First-principles data

Q: What does r2SCAN meta-GGA give for orthorhombic LiLaNi4Si3 in Cmcm?
A: The formation energy per atom is -0.6 eV atom⁻¹.